Calculated properties

1. CsAu2As (cesium gold arsenide) (Cmcm, orthorhombic): HSE06 calculated lowest direct bandgap 1.67 eV
2. KMgP (potassium magnesium phosphide) (P-43m, cubic): HSEsol calculated lowest direct bandgap 2.02 eV, mass per unit volume 2.07 g cm⁻³, energy relative to the most stable decomposition products 227 meV/atom